Calculated properties

- Ti at the Cu(111)‖3C-SiC(111) coincidence interface, SiC being Si-terminated, one solute atom per 0.72 nm², matched at 13:9 surface cells, rotated by 13.9°, SiC strained by -1.4% and -1.4%: DFT (r2SCAN) (remark: not checked against measurements; an idealized interface, with no sites tried inside the SiC; the conductor would break within itself first) solute segregation energy to the free Cu fracture surface relative to a substitutional site in bulk Cu (negative if bound) -0.20 eV